Computed values

Q: What does r2SCAN+rVV10 give for an Al atom (in CH3Al; bonded to C, and to 4 Mo of the surface) of reacted AlMeCl2 (split into CH3Al (on Mo) and 2 × Cl (on Mo)) on bare Mo(110) (coverage 0.89 per nm²) (remark: other products may be lower)?
A: The Al–C bond length is 1.95 Å, the shortest Al(adsorbate)–Mo(surface) bond length is 2.59 Å, the longest adsorbate–surface Al–Mo bond is 3.01 Å and the Δz above the uppermost heavy atom of the adsorbate-free surface is 2.1 Å.